Simulation summary

At the r²SCAN+rVV10 level, C18H16BrNO2 (P-1) shows an E_above_hull of 184 meV per atom, a cohesive energy per atom of 5.10 eV/atom and a density ρ of 1.62 g cm⁻³.